First-principles data

We ran r2SCAN+rVV10 on C2H2 adsorbed on Si(100)-(2×1), with one Cl on each dimer atom (coverage 0.85 per nm², reacted: C2H2Cl (with Cl from the surface, on Si)) (remark: not checked against measurements; other products may be lower) and found that its adsorption energy of the reacted state relative to the gas-phase molecule (negative if exothermic) is -0.92 eV. When SiH2(NEt2)2 adsorbed on dried amorphous SiO2, with strained, exposed Si and 1.4 free OH per nm² (coverage 0.69 per nm², reacted: split into SiC4H12N (on O) and C4H10N (on Si), 1 Si-N bond opened) is calculated with ωB97M-V//r2SCAN+rVV10 (remark: the same calculation in r2SCAN+rVV10 missed its lab check; one small patch, and a learned potential made the glass; the surface is metastable, as it has a lower form; other products may be lower), the adsorption energy of the reacted state relative to the gas-phase molecule (negative if exothermic) is -3.89 eV.